{"compound": "tetragonal MoNiCu2", "space_group": "No. 99", "method": "r2SCAN-L", "ΔEf [eV/atom]": 0.07}
{"compound": "tetragonal Sn5C4Ge", "space_group": "No. 119", "method": "GGA-PBEsol", "remark": "without LO-TO splitting", "top zone-centre optical mode [cm-1]": 594}
{"compound": "orthorhombic In5GaN6", "space_group": "No. 21", "method": "PET-MAD-S 1.6 (machine-learned potential)", "ΔEf [eV/atom]": -0.19}
{"compound": "SrAl2Te4", "space_group": "I422", "method": "r2SCAN meta-GGA", "calculated density [g/cm^3]": 4.568, "mean nearest-neighbour distance [Å]": 2.763, "unit cell dimension a [Å]": 8.400, "unit-cell parameter c [Å]": 6.717, "⟨d⟩ from the Sr site to its 8 NNs [Å]": 3.539}